Calculated properties

* AlIn4P2Sb3 (space group Cm): DFT-LDA (remark: doubtful: it includes the strain energy of another functional's geometry) excess enthalpy over a mechanical mixture of Imm2 In5P2Sb3 and Imm2 Al5P2Sb3 9.427 meV/atom
* ordered Al0.6In0.4P0.4Sb0.6 (space group Imm2): HSE12s (remark: doubtful: it includes the strain energy of another functional's geometry) excess enthalpy over a mechanical mixture of Imm2 In5P2Sb3 and Imm2 Al5P2Sb3 -8.587 meV/atom